Calculated properties

Within MACE-MPA-0 (machine-learned potential), Fe2PtNi9 (P4/mmm, tetragonal) is found to have an incompressibility of 212 GPa. Within PET-OMat-S (machine-learned potential), Hf2CoNiSi2 (R3m, rhombohedral) is found to have an incompressibility of 152 GPa. Within CHGNet 0.3.0 (machine-learned potential), YBaCuCrO5 (P4mm, tetragonal) is found to have an incompressibility of 95 GPa. Experiment gives InP (F-43m) a bulk modulus of 72.7 GPa. Within r²SCAN+rVV10, zinc-blende InP is found to have an incompressibility of 69 GPa. NbSi4C5 (I-4m2, tetragonal) was studied in GFN1-xTB (tight binding), where its incompressibility equals 176 GPa. Within DFT-PBEsol, InAlO3 (R32) is found to have an incompressibility of 201 GPa. Al5NP3As (Imm2, orthorhombic) was studied in PET-OMat-S (machine-learned potential), where its incompressibility equals 90 GPa. Within EAM (force field), CoCu2 (P-3m1, trigonal) is found to have an incompressibility of 133 GPa. Within DFT (LDA), 1T-PtTe2 is found to have an incompressibility of 74 GPa. ScInAl2O6 (R3, rhombohedral) was studied in MACE-MPA-0 (machine-learned potential), where its incompressibility equals 189 GPa. RuCoIrSi6 (P3m1, trigonal) was studied in PET-OMat-S (machine-learned potential), where its incompressibility equals 165 GPa. Al4Bi2AsSb (P-42m, tetragonal) was studied in PET-OMAD-S (machine-learned potential), where its incompressibility equals 48 GPa.